## Ca2Mn3As2O2 (I-4m2)
SOGGA results
cell volume per atom: 15 Å³/atom

## Al3NiCo2 (#12), -1.5% biaxial strain parallel to (001)
LDA results
density of electronic states g(E) within roughly 0.2 eV on either side of the Fermi level: 0.424 states/eV per atom